First-principles data

Formula & Space group & Method & Result \\
\hline
F$_{3}$Y & #63 & r2SCAN & B$_{0}$ 117 GPa \\
Co$_{2}$NbSb$_{2}$Sc & #31 & r2SCAN & K/G 1.67; P-wave velocity V$_{P}$ 5.74 km/s; transverse sound velocity 3.31 km/s; mean acoustic wave velocity 3.68 km/s; Θ$_{D}$ 419 K; glass limit of κ$_{lat}$ 1.0 W m-1 K-1 \\
Ra$_{2}$S$_{6}$U & #137 & r2SCAN+rVV10 & ab-plane effective electron mass 4.9 mₑ \\
BNiRh$_{2}$Sc & #123 & r2SCAN & B$_{0}$ 203 GPa \\